Computed values

Crystal & Space group & System & Method & Remark & Result \\
\hline
C3 Nb2 V2 (001) & C2/m & 14.9 Å film & SOGGA & - & density of states within about 0.2 eV of the Fermi energy 0.570 states/eV per atom \\
Hf1 Mg1 Sb1 (001) & P4/nmm & 14.7 Å film & DFT-r2SCAN & - & density of states within about 0.2 eV of the Fermi energy 0.325 states/eV per atom \\
Co5 Fe3 & P3m1 & - & DFT-PBEsol & - & density of states within about 0.2 eV of the Fermi energy 1.238 states/eV per atom; spin polarization near E$_F$ -13.40 %; G$_{Hill}$ 110.2 GPa; E$_{VRH}$ 284.6 GPa; elastic stiffness coefficient c$_{11}$ 414.3 GPa; elastic stiffness coefficient c$_{12}$ 190.0 GPa \\
Ag1 Ca3 In2 & P4/mmm & - & DFT-r2SCAN & doubtful & density of states within about 0.2 eV of the Fermi energy 0.481 states/eV per atom \\
Ni4 Pd4 Rh1 & - & (100) surface slab, about 8 Å thick (on the ordered crystal's own axes) & BEEF-vdW & doubtful: the average over energy may be far from the value at the Fermi level itself, and can even change the other way & density of states within about 0.2 eV of the Fermi energy 1.249 states/eV per atom \\
Ag1 Al2 Cu2 (100) & P4/mbm & 10.7 Å film & DFT (LDA) & - & density of states within about 0.2 eV of the Fermi energy 0.240 states/eV per atom \\
Al4 Pd1 Y5 (110) & P4/mmm & 5.0 Å film & r2SCAN+SOC & - & density of states within about 0.2 eV of the Fermi energy 0.761 states/eV per atom \\
Sc2SnN & R-3m & (11-20) surface, 8.2 Å film & DFT-r2SCAN & - & density of states within about 0.2 eV of the Fermi energy 0.493 states/eV per atom \\